Within PBE+D3(BJ), TlGaSSe (space group P3m1) is found to have a lowest optical phonon at the zone centre (negative if imaginary) of 18.11 cm⁻¹.